We ran LAK on r2SCAN geometries on a Zn atom (neighbours O at 1.93, 1.99 and 2.04 Å; H at 1.76 Å; nearest metal Zn at 3.02 Å; 1.76 Å from the defect) at an O vacancy holding two H (charge +2; as one H on metal and a hydroxyl; the missing O was bonded to 1 In, 1 Ga and 1 Zn; nearest metals Zn at 1.9 Å, In at 2.1 Å, Ga at 2.7 Å, Zn at 3.4 Å and Zn at 3.4 Å) in amorphous InGaZnO4 of low density (5.53 g/cm³) (remark: such values missed their lab check; a learned potential made the glass) and found that its quadrupole coupling C_Q of ⁶⁷Zn is -19.8 MHz and its field-gradient asymmetry η is 0.45.